Ti2Co3Al3 (P-4m2, #115), biaxial ε∥ = -1.5%, (001) plane | DFT (PBE) | lattice constant a 3.638 Å | c 7.941 Å | density 5.584 g/cm³ | average distance from each atom to its closest neighbor 2.574 Å | minimum distance from Ti to its nearest neighbors 2.573 Å | longest Ti–neighbour distance in the first coordination sphere 2.748 Å
InSbTe3, free-standing 2D crystal, +2% uniaxial strain along the shortest lattice vector, other dimensions fixed | DFT (PBE) | average distance from each atom to its closest neighbor 2.927 Å | thickness between the outermost atoms 7.114 Å | minimum distance from In to its nearest neighbors 2.892 Å | longest In–neighbour distance in the first coordination sphere 3.385 Å
CoNi2Cu2 (R-3m), -1.5% biaxial strain in the (0001) plane | DFT (PBEsol) | lattice constant a 2.434 Å | c 30.72 Å | density 9.588 g/cm³ | average distance from each atom to its closest neighbor 2.434 Å | minimum distance from Cu to its nearest neighbors 2.434 Å | longest Cu–neighbour distance in the first coordination sphere 2.535 Å
Ga4As3P (P-43m, #215) | DFT (PBE) | V/N 23 Å³ per atom
TiSiS2 (Pmm2, #25), +1.5% strain along [100], no Poisson relaxation | DFT-LDA (remark: doubtful: it includes the strain energy of another functional's geometry) | energy relative to the unstrained structure 3.532 meV atom⁻¹
V13Ni3 (P4/mmm, #123) | MACE-MPA-0 (machine-learned potential) | E_f -0.1 eV/atom
WMoN2 (Pmm2, #25) | WC (remark: doubtful: it includes the strain energy of another functional's geometry) | E_f -0.4 eV/atom
Hf2ZrTi2S10, sheet, -0.5% uniaxial strain in its plane, at right angles to a shortest lattice vector | DFT (PBEsol) | resulting in-plane strain in the transverse direction 0.099 %
Li2SeO3 (Cc, #9) | DFT-LDA (remark: doubtful) | conventional-cell β 112.4 °
RbLiBa2Cl6 (P4/mmm, #123), 3 GPa | DFT (PBE) | me* 0.60 m0
TaW3S8 (Pmm2), at 8 GPa | optB88-vdW | average DOS within approximately ±0.4 eV of the Fermi level 0.212 states/eV per atom
Cr2O3 (R-3c) | DFT (PBEsol) | lattice constant a 4.853 Å | c 13.75 Å | density 5.399 g/cm³ | average distance from each atom to its closest neighbor 1.942 Å [experiment: a = 4.95, c = 13.61 Å (D5_1 type (corundum)), density 5.2 g/cm³ (theoretical full density)]
B1 MgO | DFT-LDA | calculated lowest direct band-gap energy E_dir 4.597 eV [experiment: band gap 8.0 eV (probably optical gap)]
Li6SbBi (R-3m), +0.5% biaxial strain in the (0001) plane | DFT (PBEsol) (remark: without LO-TO splitting) | highest Γ-point phonon frequency 410 cm-1
GeMo2SnTe6 (R3, #146) | rev-vdW-DF2 | calculated electronic band gap 0.0 eV
RbHg2BO3F2 (R32) | SevenNet-l3i5 (machine-learned potential) | V/N 21 Å³ per atom
TiWN (P3m1, #156) | RPBE | V/N 12 Å³ per atom
WVSi2 (Pmm2, #25), biaxial ε∥ = +2.4%, (010) plane | r2SCAN+rVV10 | average DOS within approximately ±0.2 eV of the Fermi level 0.503 states/eV per atom | ⟨vF⟩ 4.062 10⁵ m/s | energy relative to the unstrained structure 6.211 meV atom⁻¹ | average in-plane stress (tensile positive) 3.440 GPa
Au2BiScO4 (P-3m1), +0.75% biaxial strain in the (0001) plane | DFT (r2SCAN) | V/N 16 Å³ per atom
ZnS (P3m1, #156), -3.6% strain along [0001], no Poisson relaxation | DFT (PBEsol) | average distance from each atom to its closest neighbor 2.283 Å | minimum distance from Zn to its nearest neighbors 2.281 Å | longest Zn–neighbour distance in the first coordination sphere 2.298 Å
InGaSb2 (Ima2) | PET-MAD-S 1.6 (machine-learned potential) | E_f -0.2 eV/atom
Na4Mg2CS2 (P4/mmm, #123) | DFT-LDA | average DOS within approximately ±0.2 eV of the Fermi level 0.392 states/eV per atom
Ba2ZrTiO6 (P4/mmm, #123), [100], [001] shear strain component = +1.2% | DFT (PBE) | reciprocal of the direction-averaged inverse hole effective mass 1.188 m0
Ni2PClBr2, sheet, +3% uniaxial strain in its plane, at right angles to a shortest lattice vector | DFT (PBE) | average DOS within approximately ±0.2 eV of the Fermi level 0.392 states/eV per atom | electron spin polarization in an energy window around EF 9.39 % | maximum local spin moment 0.808 Bohr magnetons
BaSrTiPbO6 (F-43m, #216) | DFT (r2SCAN) | reciprocal of the direction-averaged inverse hole effective mass 1.161 m0
ScInGa2O6 (R3), +1% uniaxial strain along [1-100] | DFT (PBEsol) | V/N 11 Å³ per atom
Cd2SSe (P4/mmm, #123), 6 GPa | PET-OMat-S (machine-learned potential) | V/N 21 Å³ per atom
SnGeSi2O8 (C2, #5), biaxial ε∥ = -1.2%, (100) plane | MACE-MPA-0 (machine-learned potential) | V/N 16 Å³ per atom
LuInSn (Imma) | revPBE | average DOS within approximately ±0.2 eV of the Fermi level 0.523 states/eV per atom
Al3GaO6 (R3, #146) | DFT-LDA | V/N 9 Å³ per atom
Ga6PAs4Sb (R3) | mBJ | reciprocal of the direction-averaged inverse hole effective mass 0.203 m0
Bi2RuAlO6 (Fm-3m, #225), 4 GPa | DFT (PBEsol) | average DOS within approximately ±0.2 eV of the Fermi level 0.430 states/eV per atom | electron spin polarization in an energy window around EF -15.76 %